Q: What does rev-vdW-DF2//r2SCAN+rVV10 give for the reaction [C2H5S]* + HfCl4 → Cl* + [C2H5S]HfCl3 at a full inhibitor layer of ethanethiol (bound by EtSH → C2H5S* + ½ H2; 6.1 per nm²) on clean W(110) surface (1.48 nm² cell) (remark: not checked against measurements; from a constrained structure, not a true saddle; the top may be a constrained point on the way into the layer)?
A: The transition-state level, with the zero of energy at the separated reactants is 1.85 eV.

Q: What does r2SCAN+rVV10 give for the reaction Si-O + H2S → Si-SH + H-O of one molecule with one Si-O bond in a-SiO2 (at one 1.62 Å bond picked as typical, with the attacked Si bonded to 4 O, and the leaving O to 2 Si at an angle of 128° to the bond) (remark: barely checked against measurements; a learned potential made the glass; probably about 0.2 eV too low, to judge by coupled cluster on molecules)?
A: The reaction barrier measured from the free molecule and the empty glass is 1.92 eV and the activation energy relative to the molecule's lowest-energy state next to the bond is 1.45 eV.

Task: estimate the r2SCAN+rVV10 result for the reaction [CH3O3S]* + HfCl4 → Cl* + [CH3O3S]HfCl3* at a full inhibitor layer of methanesulfonic acid (bound by MeSO3H → CH3SO3* + ½ H2; 5.7 per nm²) on clean Ru(0001) surface (1.57 nm² cell) (remark: not checked against measurements; the top may be a constrained point on the way into the layer).
Answer: transition-state level, with the zero of energy at the separated reactants -0.16 eV

Task: estimate the rev-vdW-DF2//r2SCAN+rVV10 result for the reaction N-H* + MoCl5 → N-MoCl4* + HCl at a full inhibitor layer of 1,2-ethanedithiol (bound by ethanedithiol + NH2* → C2H5S2* + NH3; 3.4 per nm²), less one molecule per cell, on non-crystalline Si3N4 with 4.3 surface NH2 and 4.3 surface NH per square nanometer (1.16 nm² cell) (remark: not checked against measurements; an unconfirmed saddle; its edge-sharing tetrahedra may be unusually reactive; one patch of a glass that a learned potential made; the reference layer relaxed to a lower form; the slab has a lower form).
Answer: transition-state level, with the zero of energy at the separated reactants 0.07 eV, E_TS − E_IS, with the adsorbed state as initial state (IS) 1.27 eV and shift of the transition-state energy by the inhibitor, inhibited less uninhibited surface, each at its best site 0.91 eV

Task: estimate the rev-vdW-DF2//r2SCAN+rVV10 result for the reaction [C2H5S]* + Mo(CO)6 → [C2H5S]Mo(CO)5* + CO at a full inhibitor layer of ethanethiol (bound by EtSH → C2H5S* + ½ H2; 5.9 per nm²), less one molecule per cell, on clean Mo(110) surface (1.54 nm² cell) (remark: not checked against measurements; from a constrained structure, not a true saddle).
Answer: transition-state level, with the zero of energy at the separated reactants 1.04 eV and E_TS − E_IS, with the adsorbed state as initial state (IS) 1.12 eV

Task: estimate the r2SCAN+rVV10 result for the reaction O-H* + MoCl5 → O-MoCl4* + HCl at a full inhibitor layer of HCOOH (bound by HCOOH + OH* → CHO2* + H2O; 4.5 per nm²) on amorphous Al2O3 with 7.2 OH/nm² (1.11 nm² cell) (remark: not checked against measurements; an unconfirmed saddle; one patch of a glass that a learned potential made; other bonds change too; the slab has a lower form).
Answer: transition-state level, with the zero of energy at the separated reactants 0.79 eV, E_TS − E_IS, with the adsorbed state as initial state (IS) 2.15 eV and shift of the transition-state energy by the inhibitor, inhibited less uninhibited surface, each at its best site 2.10 eV

Task: estimate the rev-vdW-DF2 on r2SCAN+rVV10 geometries result for the reaction Si-N + H2O → Si-OH + H-N of one molecule with one Si-N bond in amorphous Hf2Si2O5N2 (at one 1.69 Å bond picked as typical, with the attacked Si bonded to 3 O and 1 N, and the leaving N to 2 Si and 1 Hf at angles of 121° and 139° to the bond) (remark: barely checked against measurements; a learned potential made the glass; probably about 0.2 eV too low, to judge by coupled cluster on molecules; the search is unsure in glasses with a metal; the attacked bond doesn't fully break).
Answer: reaction barrier measured from the free molecule and the empty glass 2.03 eV

Q: What does optB88-vdW//r2SCAN+rVV10 give for the reaction [C2H3O2]* + HfCl4 → Cl* + [C2H3O2]HfCl3* at a full inhibitor layer of acetic acid (bound by AcOH → C2H3O2* + ½ H2; 6.7 per nm²) on bare Cu(111) (1.48 nm² cell) (remark: not checked against measurements)?
A: The transition-state level, with the zero of energy at the separated reactants is -0.44 eV, the E_TS − E_IS, with the adsorbed state as initial state (IS) is 0.50 eV and the ΔE_r for forming the adsorbed products from the non-interacting reactants is -1.17 eV.

Task: estimate the PBE0-D3(BJ) on r2SCAN+rVV10 geometries result for the reaction Si-C + HCl → Si-Cl + H-C of one molecule with one Si-C bond in amorphous SiCN:H with a hydrogen content of 39 at.% (simulation cell Si36N22C28H54) (at one 1.92 Å bond picked for a low transition state, with the attacked Si bonded to 2 N and 2 C, and the leaving C to 1 H and 3 Si at angles of 93°, 102° and 146° to the bond) (remark: barely checked against measurements; the glass is a bond-switching model; probably about 0.2 eV too low, to judge by coupled cluster on molecules; the highest of 2 saddles).
Answer: reaction barrier measured from the free molecule and the empty glass -0.05 eV and activation energy relative to the molecule's lowest-energy state next to the bond 0.31 eV

Q: What does r2SCAN+rVV10 give for the reaction O-H* + Hf(MeCp)2Me2 → O-Hf(MeCp)2Me* + CH4 (Hf(MeCp)2Me2 = dimethylbis(methylcyclopentadienyl)hafnium) at a full inhibitor layer of butanethiol (bound by BuSH + OH* → C4H9S* + H2O; 3.3 per nm²), less one molecule per cell, on amorphous HfO2 with 6.7 OH per nm² (1.19 nm² cell) (remark: not checked against measurements; one patch of a glass that a learned potential made)?
A: The transition-state level, with the zero of energy at the separated reactants is -0.47 eV, the E_TS − E_IS, with the adsorbed state as initial state (IS) is 0.41 eV, the shift of the transition-state energy by the inhibitor, inhibited less uninhibited surface, each at its best site is 0.05 eV, the ΔE_r for forming the adsorbed products from the non-interacting reactants is -2.64 eV and the ΔE, separated reactants → separated products is -2.57 eV.

Q: What does HSE06-D3(BJ)//r2SCAN+rVV10 give for the reaction Ru(EtCp)2 → C14H17Ru* + H* (by C-H scission, and then H2O leaves to the gas; Ru(EtCp)2 = bis(ethylcyclopentadienyl)ruthenium) at a full inhibitor layer of (dimethylamino)trimethylsilane (bound by SiMe3(NMe2) + H* → SiC3H9* + C2H7N; 2.8 per nm²) on model native oxide of Cu: Cu2O(100), bridging OH coverage 5.6 per nm² (1.43 nm² cell) (remark: not checked against measurements; a higher saddle may lie on the way; a surface atom is drawn up, over an unknown barrier; an unconfirmed saddle)?
A: The transition-state level, with the zero of energy at the separated reactants is 2.43 eV, the E_TS − E_IS, with the adsorbed state as initial state (IS) is 3.19 eV and the shift of the transition-state energy by the inhibitor, inhibited less uninhibited surface, each at its best site is 1.98 eV.

Task: estimate the HSE06-D3(BJ)//r2SCAN+rVV10 with a ωB97M-V cluster correction result for the etch step (*Ge)(*Si)SiCl2 + Cl(g) → (*Si)SiCl3 + *Ge• (Cl• breaking the Si-Ge back bond, from the Si side; once the site has reacted with 1 Cl2; Ge in place of one of the site's Si neighbours) on (2×1) Si(100) with Cl on every dimer atom, one each (1.18 nm² cell) (remark: r2SCAN+rVV10 missed its lab check on barriers; includes the strain of a crowded layer; semilocal DFT tends to lower or remove radicals' barriers; without the halogen atom's spin-orbit coupling).
Answer: relative energy of the transition state, with the separated reactants as zero -0.14 eV

Task: estimate the r2SCAN+rVV10 result for the reaction O-H* + Ru(EtCp)2 → O-Ru(EtCp)* + EtCpH (Ru(EtCp)2 = bis(ethylcyclopentadienyl)ruthenium) at a full inhibitor layer of (dimethylamino)trimethylsilane (bound by SiMe3(NMe2) + H* → SiC3H9* + C2H7N; 3.4 per nm²), less one molecule per cell, on amorphous InGaZnO4 with 6.9 OH/nm² (1.16 nm² cell) (remark: not checked against measurements; one patch of a glass that a learned potential made; the slab has a lower form).
Answer: transition-state level, with the zero of energy at the separated reactants 3.35 eV, E_TS − E_IS, with the adsorbed state as initial state (IS) 4.08 eV, shift of the transition-state energy by the inhibitor, inhibited less uninhibited surface, each at its best site 2.72 eV, ΔE_r for forming the adsorbed products from the non-interacting reactants 2.44 eV and ΔE, separated reactants → separated products 2.33 eV

Q: What does HSE06-D3(BJ)//r2SCAN+rVV10 give for the reaction [C5H13O2Si]* + Ru(tmm)(CO)3 → [C5H13O2Si]Ru(tmm)(CO)2* + CO (Ru(tmm)(CO)3 = tricarbonyl(trimethylenemethane)ruthenium) at a full inhibitor layer of trimethoxy(propyl)silane (bound by Si(nPr)(OMe)3 + H* → SiC5H13O2* + CH4O; 2.0 per nm²), less one molecule per cell, on amorphous WO3 with 4.1 OH/nm² (model of the native oxide on W) (1.46 nm² cell) (remark: not checked against measurements; an unconfirmed saddle; one patch of a glass that a learned potential made)?
A: The transition-state level, with the zero of energy at the separated reactants is 1.12 eV and the E_TS − E_IS, with the adsorbed state as initial state (IS) is 2.00 eV.

Task: estimate the optB88-vdW//r2SCAN+rVV10 result for the reaction [C2H3O2]* + Mo(cht)(CO)3 → [C2H3O2]Mo(cht)(CO)2* + CO (Mo(cht)(CO)3 = tricarbonyl(cycloheptatriene)molybdenum) at a full inhibitor layer of acetic acid (bound by AcOH → C2H3O2* + ½ H2; 5.6 per nm²), less one molecule per cell, on clean (100) surface of TiN (1.78 nm² cell) (remark: not checked against measurements; a spectator ligand has slipped on or left its metal; an unconfirmed saddle).
Answer: transition-state level, with the zero of energy at the separated reactants 1.26 eV and E_TS − E_IS, with the adsorbed state as initial state (IS) 2.52 eV